{"formula": "gas-phase dissociative electron attachment e⁻ + Ge(vinyl) → Ge⁻ + C2H3", "xc": "PBE0-D3(BJ)//ωB97X-D3(BJ)", "remark": "not checked against measurements", "thermochemical threshold at 0 K [eV]": 1.70}